Computed values

ZrSi2-type hafnium digermanide, neutral V_Ge defect (6-fold site), 30-atom host supercell | DFT (PBEsol) | mean outward shift of the defect site's first shell of neighbours -0.093 Å | largest shift of a host atom 0.368 Å